Calculated properties

## KZnSO4F (C2/c, monoclinic)
PBEsol results
lowest ω_opt(Γ) (< 0 if imaginary): -47.69 cm⁻¹
average high-frequency dielectric constant: 2.679
polarization-averaged long-wavelength refractive index: 1.637

## La-Co-Ga compound LaCo4Ga (Cmmm, orthorhombic)
SevenNet-l3i5 (machine-learned potential) results
remark: doubtful: it relaxed to a cell whose proportions differ from the given one's by over 8%
highest zone-center phonon frequency of the computed cell: 249.6 cm⁻¹

## Y-Pd-Ag compound Y2PdAg (P4/mmm, tetragonal), +2% (110) biaxial strain, out-of-plane dimension fixed
PBEsol results
remark: without LO-TO splitting
highest optical phonon frequency at Γ: 162 cm⁻¹

## yttrium copper nickel phosphide (YCuNiP2) (I-4m2, tetragonal)
r2SCAN results
D_calc: 6.239 g/cm3
avg. NN distance rNN: 2.439 Å
a-axis lattice constant: 3.871 Å
c-axis length: 9.702 Å
average Y-site bond length (16 nearest neighbors): 3.041 Å

## Ta-Ag-Pd compound Ta2AgPd3 (Pm, monoclinic)
LDA results
theoretical band gap: 0.00 eV

## Mg-Sr-Zn compound MgSr2Zn (P4/mmm, tetragonal)
MACE-MPA-0 (machine-learned potential) results
lowest ω_opt(Γ) (< 0 if imaginary): 69.40 cm⁻¹

## Zr2RuGe (P21/m)
HSE06 results
V/N: 18.7 A^3/atom

## Ti2Pt2InSb (I-42d)
PBEsol results
E_f: -0.77 eV/atom